Computed values

Q: What does DFT-r2SCAN give for the (0001) face of ilmenite-type ZnTiO3 (space group R-3, No. 148)?
A: The adsorption energy of H2O on a metal or metalloid ion is -0.82 eV, the adsorption energy of NH3 on a metal or metalloid ion is -1.09 eV and the adsorption energy of H2O on a metal or metalloid ion less that of NH3 is 0.27 eV.